First-principles data

formula, space group, functional, shear modulus (Hill average) [GPa], Young's modulus (Hill average) [GPa], elastic constant C11 [GPa], elastic constant C12 [GPa], elastic constant C13 [GPa], elastic constant C33 [GPa]
Al3PAs2, I-4m2, PET-OMat-S (machine-learned potential), 41.61, 104.7, 136.2, 27.59, 52.67, 109.6